We ran DFT (r2SCAN) on Nb$_2$TaTe$_8$V [#160] and found that its spectral bandwidth of optical hyperbolicity is 0.00 eV, its chroma C* is 2, its lightness index L* is 67, its CIELAB red–green component is -1, its b* (yellowness/blueness) is -2 and its lowest principal plasma energy is 0.32 eV.